Computed values

crystal & space group & case & theory & κ$_{ph}$ [W/m·K] & isotopically pure lattice thermal conductivity [W/m·K] & phonon thermal conductivity for a grain size of 100 nm [W/m·K] & lattice heat diffusivity [mm²/s] & C$_{V}$ [MJ/(m³ K)] & heat-capacity-weighted mean anharmonic linewidth relative to frequency (%) \\
\hline
Ca$_{3}$N$_{2}$ & No. 167 & temp. 300 K & r2SCAN & 7.5 & 7.5 & 5.0 & 3.8 & 1.97 & 1.9 \\